DFT results

DFT-r2SCAN gives a Ga atom (bonded to 5 O; 3.98 Å from the defect) at an O vacancy (charge 0; the missing O was bonded to 1 In, 1 Ga and 1 Zn; nearest metals In at 1.8 Å, Zn at 1.9 Å, Ga at 2.3 Å, In at 2.9 Å and In at 3.5 Å) in amorphous InGaZnO4 (remark: not checked against measurements; a learned potential made the glass; with the core hole its sign may differ) an initial-state ΔBE(Ga 1s) vs. the Ga mean in the defect-free film of 0.15 eV and a Ga 1s binding energy shift without final-state effects, relative to the same atom in the absence of the defect of 0.04 eV.